* a Ga vacancy near the interface of SiO2 on the polar faces of GaN, 3.9 Å into the GaN from interface 2, the N face, (000-1), of GaN against SiO2, at a site bonded to 4 N: HSE06 (remark: one site in one model; the defect moves or rebonds away from this site; not converged with the cell's size; an unsure charge correction; this method missed its lab check; includes rebonding) mass-weighted displacement ΔQ between the charge states (+3/0) 16.3 amu^½ Å